Simulation summary

[HSE06] amorphous In0.4O0.6, tungsten incorporated on the indium site (W(In)), averaged over sites (remark: this method missed its lab check; a learned potential made the glass; only 2 of 5 sites gave a value): vertical charge transition level above the VBM, charge +2 to +3 = 1.42 eV, vertical trap depth below the conduction band edge for q = +2 → +3 = 0.73 eV
[HSE06] amorphous InGaZnO4, Sr on In's site, mean over sites (remark: this method failed its lab check; a learned potential made the glass): acceptor ionization energy (-1/0) = 0.82 eV, (-1/0) acceptor level below the conduction band = 1.87 eV
[HSE06] amorphous Hf0.1667Si0.1667O0.6667, arsenic incorporated on the silicon site (As(Si)) (remark: this method failed its lab check; a learned potential made the glass): standard deviation of the (+1/0) charge transition level above the VBM across sites = 0.47 eV, standard deviation of the (0/-1) charge transition level above the VBM across sites = 0.49 eV, standard deviation of the (+1/-1) charge transition level above the VBM across sites = 0.41 eV
[HSE06] amorphous Y0.4O0.6, tungsten incorporated on the yttrium site (W(Y)) (remark: this method missed its lab check; a learned potential made the glass): standard deviation over sites of the vertical charge transition level above the VBM, charge +3 to +2 = 0.31 eV, standard deviation over sites of the vertical charge transition level above the VBM, charge +2 to +3 = 0.21 eV, standard deviation over sites of the vertical charge transition level above the VBM, charge +2 to +1 = 0.26 eV, standard deviation over sites of the vertical charge transition level above the VBM, charge +1 to +2 = 0.30 eV, standard deviation over sites of the vertical charge transition level above the VBM, charge 0 to +1 = 0.20 eV, standard deviation over sites of the vertical charge transition level above the VBM, charge 0 to -1 = 0.30 eV